Computed values

Within r2SCAN, AlGaWO6 [P-31c, No. 163] is found to have an elastic stiffness coefficient c13 of 132.0 GPa, an elastic stiffness coefficient c33 of 322.2 GPa, an elastic stiffness coefficient c44 of 116.2 GPa, a Poisson's ratio (Voigt–Reuss–Hill average) of 0.277, a polycrystalline longitudinal sound velocity of 7.312 km/s and an aggregate shear-wave velocity VS of 4.060 km/s.

ZrNbVN3 [Imm2, No. 44] (-2.4% isotropic strain within the (001) plane) was studied in rSCAN, where its electronic density of states near the Fermi level (within about 0.2 eV) equals 0.396 states/eV per atom, its spin polarization near the Fermi level equals 19.33 % and its maximum atom-resolved spin moment equals 1.637 Bohr magnetons.